DFT results

Q: What does r2SCAN give for FeRh₂Al₃ (P4/mmm)?
A: The elastic stiffness c33 is 374.2 GPa, the elastic stiffness c44 is 132.6 GPa, the polycrystalline Poisson's ratio ν (Hill average) is 0.243, the polycrystalline longitudinal sound velocity is 7.134 km/s, the polycrystalline shear wave velocity is 4.158 km/s and the θD from elastic constants is 590.1 K.

Task: estimate the LDA result for FePb₂C₆P₆ (P3̄).
Answer: effective mass of electrons 0.42 m_0